Computed values

DFT-PBEsol gives AlIn₃Si₂S₂ [No. 5] (remark: doubtful) a mean high-frequency relative permittivity of 11.72 and a directionally averaged long-wavelength refractive index of 3.424.
AK13 predicts that Ca3WO6 [C2/m] (+1.5% uniaxial strain along [100]) has a mean high-frequency relative permittivity of 3.798 and a directionally averaged long-wavelength refractive index of 1.949.